DFT results

When orthorhombic Br2CrF in Immm, No. 71 (in the CrFCl2 lattice) is calculated with HSE06, the computed band gap is 2.45 eV. When orthorhombic cesium gallium telluride CsGaTe2 in Ama2, No. 40 is calculated with HSE06, the m_e* is 0.73 mₑ. We ran TASK on tetragonal samarium chromium silicide SmCr2Si2 in I4/mmm, No. 139 and found that its near-Fermi-level density of states (DOS, window half-width ≈ 0.2 eV) is 1.183 states/eV per atom and its maximum spin magnetic moment on a single atom is 5.202 Bohr magnetons. When rhombohedral La2MgSe6Si in R-3, No. 148 is calculated with r2SCAN, the lattice parameter a is 7.241 Å, the cell length c is 16.16 Å, the density is 5.457 g/cm³ and the nearest-neighbor distance averaged over all atoms is 2.586 Å.